{"compound": "initially bare Al(110), after adsorbing 4.4 O per nm²", "system": "reaction H2O(g) → O(surface) + H2(g), 0.90 nm² cell", "method": "rev-vdW-DF2//r²SCAN+rVV10", "remark": "r2SCAN+rVV10 missed its lab check; a rebuilt layer, which a real surface needn't reach", "mean ΔE_rxn from zero up to this coverage [eV]": -2.04}
{"compound": "normally bonded Si-Si pair near the interface between SiO₂ and the (001) face of Si₀.₅Ge₀.₅ constrained to the Si in-plane lattice parameter", "system": "1.4 Å into the Si0.5Ge0.5 from interface 1, at a site bonded to 1 Ge + 1 O + 2 Si", "method": "r²SCAN", "remark": "one site in one model; one charge is only metastable; the same calculation in HSE06 missed its lab check", "+2/0 trap level above the Si₀.₅Ge₀.₅ valence band edge [eV]": -1.29, "0/-1 trap level above the Si₀.₅Ge₀.₅ valence band edge [eV]": 0.57}
{"compound": "the aqueous cleavage of the Si-H bond of Si(SiH3)3-H (a cluster model of silicon) by HO2⁻ (keeping its O-O bond)", "system": "3 further explicit waters, etchant at 1 mol/L, associative path", "method": "LC-ωPBE-D3(BJ)/SMD//B3LYP-D4", "remark": "this method missed its lab check", "Gibbs energy of activation at 25 °C taken as the largest increase from the reactants or any preceding minimum [kJ mol⁻¹]": 88.7, "log10 of the pseudo-first-order Eyring rate constant per bond in s⁻¹ at 25 °C and 1 mol/L etchant": -2.7}
{"compound": "gaseous Co(tfac)2", "system": "tfac: trifluoroacetylacetonato", "method": "ωB97M-V//PBE0-D3(BJ)", "energy of the doublet relative to the quartet [kJ/mol]": 40.9}
{"compound": "gas-phase dissociative electron attachment e⁻ + BH(NHMe)2 → BH(NHMe)⁻ + NHMe", "method": "ωB97M-V//ωB97X-D3(BJ)", "remark": "not checked against measurements", "minimum energy thermochemically required for the reaction at 0 K [eV]": 5.31}
{"compound": "gaseous WOI2", "method": "r²SCAN-D4//PBE0-D3(BJ)", "energy of the broken-symmetry singlet relative to the triplet [kJ/mol]": 9.3}
{"compound": "ethanethiol on the bare Cu₂O(111) surface", "system": "coverage 0.81 per nm², intact", "method": "ωB97M-V//r²SCAN+rVV10", "remark": "not checked against measurements; distant slab atoms move, so it may depend on the cell's size; the surface is metastable, as it has a lower form", "E_ads (negative for stable adsorption) [eV]": -1.71}
{"compound": "CuI/Cu(111)", "method": "detailed balance with unit sticking on r²SCAN+rVV10//rev-vdW-DF2", "remark": "the same calculation in rev-vdW-DF2 missed its lab check on binding energies", "log10(k_des/s⁻¹) at 200 °C": -16.8, "log10(k_des/s⁻¹) at 300 °C": -11.2, "log10(k_des/s⁻¹) at 400 °C": -7.2}
{"compound": "wurtzite-type AlN with scandium substituted on 25% of the cation sites", "system": "(0001) film at -2% biaxial strain, one quasi-random Al36Sc12N48 cell, uniform polarization reversal through the layered hexagonal structure", "method": "r²SCAN+rVV10", "remark": "this method missed its lab check; real films switch at far lower fields", "intrinsic Ec from the steepest slope of the path (forward) [MV/cm]": 35.6, "theoretical intrinsic coercivity from the steepest slope of the polarization-reversal path, backward [MV/cm]": 35.3}
{"compound": "an isolated pair of neutral Zn and Br atoms", "system": "lowest electronic state found, relative to the separate atoms", "method": "scalar-relativistic LDA", "remark": "not checked against measurements", "pair potential V(r) at r = 2 Å [eV]": -1.772, "pair potential V(r) at r = 2.2 Å [eV]": -2.230}
{"compound": "a-SiO₂ slab carrying 1.4 free OH per nm² of surface", "system": "etch step (*O)3Si(OH) + HCl(g) → (*O)3SiCl + H2O(g) (HCl replacing OH), at the Si that starts bonded to O at 1.62, O at 1.64, O at 1.64 and O at 1.66 Å, whose 1.62 Å bond breaks, 1.45 nm² cell", "method": "HSE06-D3(BJ)//r²SCAN+rVV10", "remark": "one patch of a glass that a learned potential made; one site of one small amorphous model; other bonds change too; the surface is metastable, as it has a lower form", "computed gap between the highest occupied and lowest unoccupied levels of the thin slab, surface states included, after the step and loss of any gaseous product [eV]": 6.92, "E_HOMO − E_vac of the slab (after the step, any gaseous product desorbed) [eV]": -8.95, "bottom of the slab's unoccupied states relative to vacuum at the end of the step, with any evolved gas removed [eV]": -2.04}
{"compound": "monoclinic P21/c HfO₂ with 6.25% cation-site Ni doping and 3.12% of O sites vacant for charge compensation", "system": "stress-free, one quasi-random Hf30Ni2O62 cell", "method": "HSE", "remark": "not checked against measurements", "shortest edge length of the pseudo-cubic unit cell [Å]": 5.131, "intermediate pseudocubic lattice constant [Å]": 5.157, "longest pseudocubic axis [Å]": 5.300}
{"compound": "SrAg₂Si₂", "space_group": "I4/mmm, no. 139", "system": "r2SCAN structure", "method": "HSE", "average Fermi velocity [×10⁵ m/s]": 9.95}
{"compound": "RuAl", "space_group": "Pm3̄m, no. 221", "system": "randomly placed Ru atoms on Al sites, 2.8 per 100 lattice sites, or 6% of the Al sites", "method": "LDA on PBEsol geometries", "remark": "run without spin, though such a defect may be magnetic", "electronic density of states at the Fermi energy, N(EF) [states/(eV atom)]": 0.91}
{"compound": "CHCHCC adsorbed on Al-terminated Al3Ti(110)", "method": "RPBE//rev-vdW-DF2", "remark": "the same calculation in rev-vdW-DF2 missed its lab check", "formation energy referenced to gas-phase CH₄ and H₂ [eV]": 6.50}
{"compound": "the gas-phase reaction ZnH(OMe) → Zn + MeOH", "method": "ωB97M(2)//PBE0-D3(BJ)", "remark": "not checked against measurements", "ΔH_298K for the reaction [kJ mol⁻¹]": 26.1}
{"compound": "aqueous-phase ligand exchange [Cu(H₂O)₆]²⁺ + C₆H₅O₇³⁻ → [Cu(C₆H₅O₇)(H₂O)₃]⁻ + 3 H₂O", "system": "ligand, in any protonation state: citrate", "method": "PBE0-D3(BJ)/SMD//B3LYP-D4 with no outer waters", "remark": "the same calculation in ωB97M-V/SMD missed its lab check; the method's mean absolute error on like measurements is 8.8 log units", "log K for binding at 25 °C": 23.2}
{"compound": "loss of one H atom from adsorbed C₂H₂ to the Ru(0001) surface, leaving CHC* and H*", "method": "rev-vdW-DF2", "remark": "this method missed its lab check", "activation energy from the adsorbed reactant [eV]": 0.68, "transition-state energy referenced to the vapour-phase reactant [eV]": -2.54}
{"compound": "amorphous indium gallium zinc oxide with an atomic ratio of In:Ga:Zn = 2:2:1", "system": "Zn atom (bonded to 5 O at 1.98 to 2.27 Å), defect-free, quenched sample 4", "method": "LAK on r²SCAN geometries", "remark": "such values missed their lab check; a learned potential made the glass", "zinc-67 quadrupolar coupling C_Q [MHz]": -17.1}
{"compound": "magnesium-doped ZrO₂ in the polar Pca2_1 phase, Mg on 9.38% of cation sites with compensating V_O on 4.69% of O sites", "system": "stress-free, one quasi-random Zr29Mg3O61 cell, lowest unconstrained path found for polarization reversal in 32 formula units", "method": "r²SCAN", "remark": "not checked against measurements; a more distorted form of the stress-free polar phase is lower; its saddle is one of uniform reversal", "switching barrier Eb [meV per formula unit]": 14.5}
{"compound": "B2 LuRh", "system": "r2SCAN structure", "method": "r²SCAN + Boltzmann transport with a constant mean free path", "remark": "not checked against measurements", "transverse Lorentz-force magnetoresistance Δρ/ρ (mean over three axes, B × MFP = 100 T nm) [%]": 3.7, "transverse Lorentz-force magnetoresistance Δρ/ρ (mean over three axes, B × MFP = 1000 T nm) [%]": 67, "orbital LMR at B × MFP = 100 T nm (mean of three axes) [%]": 0.31, "orbital LMR at B × MFP = 1000 T nm (mean of three axes) [%]": 3.7}
{"compound": "CH₃O adlayer on the Si-terminated NiSi₂(111) surface", "system": "1.15 nm² cell", "method": "r²SCAN+rVV10//rev-vdW-DF2", "remark": "not checked against measurements", "adlayer formation energy per adsorbate at 0.9 nm⁻², from CH₄(g), H₂O(g) and H₂(g) [eV]": -0.17, "adlayer formation energy per adsorbate at 2.6 nm⁻², from CH₄(g), H₂O(g) and H₂(g) [eV]": -0.14, "adlayer formation energy per adsorbate at 4.3 nm⁻², from CH₄(g), H₂O(g) and H₂(g) [eV]": -0.07, "adlayer formation energy per adsorbate at 6.1 nm⁻², from CH₄(g), H₂O(g) and H₂(g) [eV]": -0.02, "adlayer formation energy per adsorbate at 6.9 nm⁻², from CH₄(g), H₂O(g) and H₂(g) [eV]": 0.02, "adlayer formation energy per adsorbate at 7.8 nm⁻², from CH₄(g), H₂O(g) and H₂(g) [eV]": 0.04}
{"compound": "the gas-phase reaction Si(OiPr)4 + H2S → Si(OiPr)3(SH) + iPrOH", "method": "transition-state theory on r²SCAN-D4//PBE0-D3(BJ)", "remark": "not checked against measurements; the barrier from the reactants' complex may be much higher", "log10(k_obs/s⁻¹) under pseudo-first-order conditions, 100 Pa co-reactant, 200 °C": -11.3, "log10(k_obs/s⁻¹) under pseudo-first-order conditions, 100 Pa co-reactant, 300 °C": -9.0, "log10(k_obs/s⁻¹) under pseudo-first-order conditions, 100 Pa co-reactant, 400 °C": -7.4}
{"compound": "m-HfO₂", "system": "hafnium-site vacancy, charge +1, spin 1/2, about C1 symmetry, nucleus: O with 3 Hf at 2.10 to 2.22 Å and 1 O at 2.19 Å, with the most spin", "method": "HSE", "remark": "a lower, rearranged state exists; the state is in doubt", "PAW-sphere p spin population of the atom [electrons]": 0.561}
{"compound": "added fluorine atom in amorphous Mo₂C", "system": "in one cell, at the highest saddle of the easiest endless path, with nearby atoms Mo 2.04, Mo 2.12, Mo 2.28, C 2.30, Mo 2.50, Mo 2.58 Å away, without zero-point energy", "method": "RPBE on rescaled r²SCAN geometries", "remark": "not checked against measurements; for H in metallic glasses such barriers are mostly above the measured ones; a learned potential made the glass", "activation energy of permeability (per atom, from F₂ gas) [eV]": 0.69}
{"compound": "TiN(001)–amorphous Ta₂O₅–TiN(001) junction with O added at an areal density of 5.2 nm⁻²", "system": "N atom (bonded to 5 Ti at 2.11 to 2.16 Å; in the electrode's outer plane) in a stack", "method": "LAK ΔSCF on r²SCAN geometries", "remark": "atoms' shifts narrowly missed their lab check; one small model of the interface", "binding energy of the nitrogen 1s core level from the Fermi energy, calibrated using one experimental line [eV]": 396.35, "N 1s binding energy shift relative to the average peak position in the electrode interior [eV]": -0.86}
{"compound": "N_O defect in a-In-Ga-O (In/Ga = 1/2)", "system": "at an O site originally bonded to Ga at 1.85 Å, In at 2.12 Å, In at 2.19 Å, Ga at 2.21 Å", "method": "r²SCAN", "remark": "a learned potential made the glass; not checked against measurements, and a related check on crystals missed; a single hole may be bound too weakly; one site in one model; a lower form of another sort isn't counted", "charge-state transition level (+/0) under the CBM [eV]": -0.02, "charge-state transition level (+/0) referenced to the VBM [eV]": 1.85}
{"compound": "the Σ57 (774)[1-10] symmetric tilt grain boundary in bcc Mo", "method": "RPBE", "remark": "the same calculation in r2SCAN missed its lab check", "GBE (grain boundary energy) [J/m^2]": 1.965}
{"compound": "amorphous Ta₂O₅ with 4.7 OH/nm²", "system": "reaction BuPO3H2 → O2P(OH)Bu* + H* (by O-H scission; BuPO3H2 = butylphosphonic acid), 1.27 nm² cell", "method": "ωB97M-V//r²SCAN+rVV10", "remark": "not checked against measurements; one patch of a glass that a learned potential made; the slab has a lower form", "ΔE_rxn (separated reactants → adsorbed products) [eV]": -1.91}
{"compound": "bare p(2×2) buckled-dimer (100) surface of silicon modified by adding 3.4 hydrogen atoms per square nanometer", "system": "recoil ejection of SiH from the surface, kick along the outward normal to the group SiH as a whole, which has 3 Si-Si bonds to the surface and whose Si lies 1.39 Å below the highest atom, 1.18 nm² cell at 0 K, one trajectory after a recoil of 9.649 eV", "method": "r²SCAN molecular dynamics", "normal component of the SiH kinetic energy after 6.85 fs [eV]": 8.58, "normal component of the SiH kinetic energy after 14.2 fs [eV]": 6.36, "normal component of the SiH kinetic energy after 22.88 fs [eV]": 4.14, "normal component of the SiH kinetic energy after 32.7 fs [eV]": 2.92, "normal component of the SiH kinetic energy after 44.52 fs [eV]": 2.17, "normal component of the SiH kinetic energy after 59.79 fs [eV]": 1.49}
{"compound": "a free-standing (11-20) film of 10 cation layers cut from wurtzite (P63mc) ZnO", "system": "with 2 H2O taken up on each face per 29 Å² cell", "method": "one-shot HSE06 on r²SCAN+rVV10 orbitals and geometries", "remark": "not checked against measurements", "energy with respect to bulk wurtzite (P63mc) and gas-phase H₂O at 0 K [meV per cation]": -33.4}
{"compound": "SiO₂ film on the Si(001) substrate in model 2", "system": "Si atom (bonded to 1 O at 1.65 Å and 3 Si at 2.32 to 2.39 Å; 1.7 Å from the defect's centre; 1.2 Å into the Si from the interface) at an O vacancy with added H (charge 0; spin moment 1 μB; 1.1 Å into the Si from the interface) in a stack", "method": "PBEsol ΔSCF on HSE06 geometries", "remark": "atoms' shifts narrowly missed their lab check; one small model of the interface; the mean of any spin-split line; the passivant doesn't stay bonded at the defect; the frozen core made Si's shifts 12% too large in test molecules", "Si 2p binding energy shift with respect to the same atom without the defect [eV]": -0.74}